compound  symmetry  case  theory  remark  result  measured
magnesium oxide (MgO)  Fm-3m, no. 225  -1.5% uniaxial strain parallel to [110]  PW91  -  average electron effective mass 0.35 m0  -
gold aluminum selenide (AuAlSe2)  P6_3/mmc, no. 194  -  PBE  -  average electron effective mass 0.14 m0  -
intermetallic RhCu3  Cmmm, no. 65  under biaxial strain of +0.75% in the (001) plane  PET-OMAD-S (machine-learned potential)  without LO-TO splitting  highest Γ-point phonon frequency 267 1/cm  -
ordered LiCl0.5I0.5  R-3m, no. 166  -  PBEsol  -  computed minimum direct band gap 3.243 eV  -
cubic perovskite AlBiO3  -  -  vdW-DF  -  average electron effective mass 0.21 m0  -
vanadium nitride (VN)  P6_3/mmc, no. 194  -  PET-OMat-S (machine-learned potential)  without LO-TO splitting  highest Γ-point phonon frequency 641 1/cm  -
ordered Hf0.5Zr0.5O2  Pc, no. 7  -  PBE0@PBE  -  computed band gap 6.69 eV  -
GeSnO2  P21/m  at 9 GPa  PBE+D3(BJ)  -  D(E) averaged from about 0.2 eV below to about 0.2 eV above E_F 0.064 states/eV per atom  -
magnesium tin oxide (MgSnO2)  P3m1, no. 156  -  PBEsol  -  average volume per atom 15.7 Å3/atom  -
ordered Ga0.5Al0.5Sb  P3m1, no. 156  -  vdW-DF  -  lowest zone-center optical phonon frequency (negative if imaginary) 42.60 1/cm  -
silver copper oxide (AgCu3O2)  R-3m, no. 166  -  PBEsol  -  average electron effective mass 0.84 m0  -
palladium nickel silicide (PdNi3Si4)  Pm, no. 6  -  GFN1-xTB (tight binding)  doubtful: it relaxed to a cell whose proportions differ from the given one's by over 8%  modulus of rigidity (Hill average) 28.89 GPa; Young's modulus (Voigt–Reuss–Hill average) 79.18 GPa  -
Sn2SiC  Cm, no. 8  -  PBEsol  -  average volume per atom 20.4 Å3/atom  -
manganese silicide (Mn5Si3)  P6_3/mcm, no. 193  +2% uniaxial strain parallel to [11-20]  LDA  -  computed band gap 0.00 eV  unstrained Mn5Si3 (P63/mcm): band gap = 0 eV (metallic, no gap)
ordered Ge0.25Si0.75O2  Immm, no. 71  pressurized to 8 GPa  PBEsol  without LO-TO splitting  highest Γ-point phonon frequency 939 1/cm  -
MgZn5Sb4  P-42m  -  PBE  doubtful  D(E) averaged from about 0.2 eV below to about 0.2 eV above E_F 0.217 states/eV per atom  -